Simulation summary

## a-SiO2 (4.1 OH/nm²), etch step (*O)3SiF + HBr(g) → (*O)2SiBrF + *OH (HBr breaking the Si-O back bond), at the silicon atom that originally has one 1.58 Å Si-F bond and 1.60, 1.61 and 1.63 Å Si-O bonds, losing the 1.63 Å bond, 1.45 nm² per cell
rev-vdW-DF2//r2SCAN+rVV10 results
remark: not checked against measurements; one patch of a glass that a learned potential made; one site of one small amorphous model; the reference surface relaxed to a lower form; the surface is metastable, as it has a lower form
adsorption energy before reaction (negative if bound): -0.28 eV
reaction energy (from the separated reactants to the product): -0.62 eV
reaction energy (from the separated reactants to the product, at the best site found): -0.68 eV